Computed values

When a nanosheet of SnZrSe<sub>4</sub> is calculated with HSE06 (remark: doubtful: this k-mesh is coarse for a metal), the work function φ is 6.12 eV. We ran GFN1-xTB (tight binding) on TiO<sub>2</sub>(B) in C2/m, no. 12 (-3% (001) biaxial strain, out-of-plane dimension fixed) and found that its elastic strain energy is 22.77 meV/atom and its half-trace of the in-plane stress tensor (compression negative) is -12.43 GPa. When Zn6SeS2Te3 in P31m (+0.8% biaxial strain in the (0001) plane) is calculated with HSE06@PBE, the calculated minimum direct energy gap is 1.191 eV. We ran SCAN on NiAs-type ScTe (+3% (0001) biaxial strain, out-of-plane dimension fixed) (remark: doubtful) and found that its Fermi-surface average of v<sub>F</sub> is 3.616 10⁵ m/s.